Calculated properties

Q: What does DFT (PBEsol) give for CaNi3ZnAl (P2/m)?
A: The cell volume per atom is 14.5 Å^3/atom.

Q: What does HSE06 hybrid DFT give for La2Ni (I4/mcm, #140)?
A: The calculated Eg is 0.00 eV.

Task: estimate the DFT (PBEsol) result for γ-Ge3N4 (-2% uniaxial strain along [001]).
Answer: lowest zone-centre optic mode frequency (negative when imaginary) 141.1 cm^-1

Q: What does DFT (PBEsol) give for Ir5Pt (Cmmm) (-1% biaxial strain in the (001) plane)?
A: The electronic DOS in a window of about ±0.2 eV centered on the Fermi energy is 0.977 states/eV per atom, the elastic strain energy is 5.843 meV per atom and the mean in-plane stress (negative in compression) is -6.702 GPa.

Task: estimate the SOGGA result for Y3Au2 (Cmmm) (on the lattice of Y3Cu2).
Answer: electronic DOS in a window of about ±0.2 eV centered on the Fermi energy 0.962 states/eV per atom

Task: estimate the HSE06 hybrid DFT result for Cs2AgRhCl6 (Fm-3m, #225).
Answer: calculated lowest direct band-gap energy E_dir 2.132 eV

Q: What does PET-OMat-S (machine-learned potential) give for TiPdSi2 (Pmn21, #31) (remark: without LO-TO splitting)?
A: The ω_max(Γ) is 372 cm^-1.

Task: estimate the r2SCAN meta-GGA result for Ti2Cu3Ga (R-3m, #166) (on the lattice of Sc2Cu3Ga).
Answer: mean NN distance 2.666 Å and mean distance between the titanium site and the 16 closest atoms 2.999 Å

Q: What does evGW@r²SCAN give for Sc2AlN3 (Immm, #71) (at 10 GPa)?
A: The calculated lowest direct band-gap energy E_dir is 3.136 eV.

Q: What does BEEF-vdW give for CdAl4P4S (R3m)?
A: The mh* (harmonic average over directions) is 0.428 m_e.

Q: What does HSEsol give for Lu2ZnC (P63/mmc, #194) (on the lattice of Sc2ZnC)?
A: The electronic DOS in a window of about ±0.2 eV centered on the Fermi energy is 0.527 states/eV per atom.

Task: estimate the HSE06 hybrid DFT result for Cs2NaMoF6 (Fm-3m).
Answer: cell volume per atom 17.7 Å^3/atom

Q: What does r2SCAN meta-GGA give for Ba2Ni2SnSbGe4 (Amm2, #38) (on the lattice of Ba2Pt2SnSbGe4)?
A: The lowest zone-centre optic mode frequency (negative when imaginary) is 61.58 cm^-1.

Task: estimate the HSE06 hybrid DFT result for ScHfTi4 (P-6) (remark: doubtful: the cell and its end members may not have kept one structure).
Answer: enthalpy of mixing ΔH_mix from the P-62m end members ScTi5 and ScHf5 26.64 meV per atom

Q: What does r2SCAN meta-GGA give for B3P2Bi (P3m1)?
A: The heat of formation is 0.18 eV atom⁻¹.

Q: What does r²SCAN50 give for MgHg3Te4 (P-43m, #215)?
A: The calculated lowest direct band-gap energy E_dir is 2.839 eV.